Computed values

Within PBEsol, HfPdIn2 (space group P4/mmm) is found to have a D(E) averaged from about 0.4 eV below to about 0.4 eV above EF of 0.421 states/eV per atom.

A Si_Ge center (site 2 of 3) in HoCr6Ge6 (space group P6/mmm) (with 16.7% silicon) was studied in PBEsol, where its D(E) averaged from about 0.4 eV below to about 0.4 eV above EF equals 1.095 states/eV per atom, its spin polarisation near the Fermi level equals -29.10 %, its total magnetic moment per cell equals 3.738 μ_B and its max. atomic spin moment ms equals 3.678 μ_B.

Nb substituting for Zr (8-fold site) in Zr5Pt3 (space group P63/mcm) (1 in 20) was studied in PBEsol, where its D(E) averaged from about 0.4 eV below to about 0.4 eV above EF equals 1.063 states/eV per atom.

Within r2SCAN+SOC, a Ta_Nb center in TiNbCN (space group I4_1md) (1 out of 8) is found to have a D(E) averaged from about 0.4 eV below to about 0.4 eV above EF of 0.329 states/eV per atom.

Within PBEsol, SrRh4Si3 (space group P4/mmm) is found to have a D(E) averaged from about 0.4 eV below to about 0.4 eV above EF of 0.374 states/eV per atom.

Within HSE06, an Au_Mg center in MgTi2Sn (space group P4/mmm) (1 out of 8) is found to have a D(E) averaged from about 0.4 eV below to about 0.4 eV above EF of 0.629 states/eV per atom.

Within r²SCAN, Y3Au2Al (space group P4/mmm) is found to have a D(E) averaged from about 0.4 eV below to about 0.4 eV above EF of 0.523 states/eV per atom, a polycrystalline shear modulus in the Voigt-Reuss-Hill approximation of 35.57 GPa, a VRH-averaged elastic modulus E of 93.27 GPa, a C11 of 119.5 GPa, a C12 of 62.28 GPa and a C13 of 65.11 GPa.

Within PBEsol, a Si_C center in Ti2GaC MAX phase (space group P6_3/mmc) (with 25% silicon) is found to have a D(E) averaged from about 0.4 eV below to about 0.4 eV above EF of 0.547 states/eV per atom.

half-Heusler MgNiSb was studied in HSE06, where its D(E) averaged from about 0.4 eV below to about 0.4 eV above EF equals 0.367 states/eV per atom.

In6HgTe4 (space group P-1) was studied in MS-PBEl, where its D(E) averaged from about 0.4 eV below to about 0.4 eV above EF equals 0.348 states/eV per atom.

Within r²SCAN, a Zr_Hf center in Hf2Ni3Cu4 (space group C2/m) (1 out of 8) is found to have a D(E) averaged from about 0.4 eV below to about 0.4 eV above EF of 0.505 states/eV per atom.

Ti5Sn2 (space group C2/m) was studied in HSEsol, where its D(E) averaged from about 0.4 eV below to about 0.4 eV above EF equals 0.688 states/eV per atom.

Within r2SCAN+rVV10, a Ni_Pd center (next to 4 Hf and 8 Pd) in HfPd6Al (space group P4/mmm) (1 out of 24) is found to have a D(E) averaged from about 0.4 eV below to about 0.4 eV above EF of 0.443 states/eV per atom.

A v_Mo^0 center in MoVSe4 (space group Pmma) (24-site supercell) was studied in r2SCAN+rVV10, where its D(E) averaged from about 0.4 eV below to about 0.4 eV above EF equals 0.398 states/eV per atom, its spin polarisation near the Fermi level equals -13.99 %, its total magnetic moment per cell equals 1.688 μ_B and its max. atomic spin moment ms equals 0.996 μ_B.

A Bi_Ta center in TaSi4C5 (space group P3m1) (1 out of 4) was studied in PBEsol, where its D(E) averaged from about 0.4 eV below to about 0.4 eV above EF equals 0.178 states/eV per atom.

Ti5Ga2Sn (space group Fmmm) was studied in PBEsol, where its D(E) averaged from about 0.4 eV below to about 0.4 eV above EF equals 1.239 states/eV per atom.

A B_O center in anti-ThCr2Si2-type La2BiO2 (with 10% boron) was studied in r2SCAN+SOC, where its D(E) averaged from about 0.4 eV below to about 0.4 eV above EF equals 0.234 states/eV per atom.

A Ga_In center in NbVInC (space group P-3m1) (with 12.5% gallium) was studied in LDA, where its D(E) averaged from about 0.4 eV below to about 0.4 eV above EF equals 0.600 states/eV per atom.

Within r²SCAN, an In_Ge center (4-fold site) in Sr2Pt4AlGe3 (space group P-4m2) (1 out of 12) is found to have a D(E) averaged from about 0.4 eV below to about 0.4 eV above EF of 0.508 states/eV per atom.

Within rSCAN, L12 TiIr3 is found to have a D(E) averaged from about 0.4 eV below to about 0.4 eV above EF of 0.701 states/eV per atom.

Within r2SCAN+D3(BJ)-ATM, Ru substituting for Cu (next to 4 Al and 4 Cu) in β1-Cu3Al (space group Fm-3m) (1 in 24) is found to have a D(E) averaged from about 0.4 eV below to about 0.4 eV above EF of 0.237 states/eV per atom.

Within r²SCAN, B substituting for C (site 6 of 6) in GeSiC3 (space group Cm) (1 in 18) is found to have a D(E) averaged from about 0.4 eV below to about 0.4 eV above EF of 0.070 states/eV per atom.

Within r2SCAN+SOC, a neutral Pd vacancy (site 5 of 7) in Pd14CuBi (space group Amm2) (32-atom cell) is found to have a D(E) averaged from about 0.4 eV below to about 0.4 eV above EF of 1.258 states/eV per atom.

Pd substituting for Ru in V5RuGe2 (space group P-4m2) (1 in 4) was studied in r²SCAN, where its D(E) averaged from about 0.4 eV below to about 0.4 eV above EF equals 0.622 states/eV per atom.

Within PBEsol, Pt substituting for Ag in Mo6CoAg (space group Pm-3) (1 in 4) is found to have a D(E) averaged from about 0.4 eV below to about 0.4 eV above EF of 1.043 states/eV per atom, a spin polarisation near the Fermi level of -11.46 % and a max. atomic spin moment ms of 0.831 μ_B.

Within r2SCAN+SOC, ordered Zr0.75Ti0.25As (space group P3m1) is found to have a D(E) averaged from about 0.4 eV below to about 0.4 eV above EF of 0.399 states/eV per atom.

A H_i^0 center in HfZrAs2S2 (space group C2) (30-site supercell) was studied in optB88-vdW, where its D(E) averaged from about 0.4 eV below to about 0.4 eV above EF equals 0.136 states/eV per atom.

A Be_Co center in gamma′-TaCo3 (with 16.7% beryllium) was studied in HSE03, where its D(E) averaged from about 0.4 eV below to about 0.4 eV above EF equals 0.305 states/eV per atom.

An Al_i^0 center in La2Rh4AlGe3 (space group P-4m2) (30-site supercell) was studied in OFR2, where its D(E) averaged from about 0.4 eV below to about 0.4 eV above EF equals 0.526 states/eV per atom.

A Hg_Zn center in Hf4ZnGaN2 (space group P-6m2) (1 out of 4) was studied in BEEF-vdW, where its D(E) averaged from about 0.4 eV below to about 0.4 eV above EF equals 0.329 states/eV per atom.

Within MS-PBEl, a Sb_Sn center (site 1 of 2) in ordered Sn0.5Ge0.5 (space group P-4m2) (1 out of 16) is found to have a D(E) averaged from about 0.4 eV below to about 0.4 eV above EF of 0.155 states/eV per atom.

Within mBEEF, bcc Au is found to have a D(E) averaged from about 0.4 eV below to about 0.4 eV above EF of 0.276 states/eV per atom.